DFT results

formula & symmetry & system & method & (+3/+2) defect level above the top of the valence band [eV] & (+3/+2) defect level below the bottom of the conduction band [eV] & (+2/0) defect level above the top of the valence band [eV] & (+2/0) defect level below the bottom of the conduction band [eV] & (0/-1) defect level above the top of the valence band [eV] & (0/-1) defect level below the bottom of the conduction band [eV] \\
\hline
Bi$_3$(TeO$_6$)(BO$_3$) & P6$_3$ & substitutional nitrogen impurity at the oxygen site, 6c (0.12, 0.58, 0.72) & HSE06 & 0.65 & 3.38 & 1.00 & 3.03 & 1.14 & 2.89 \\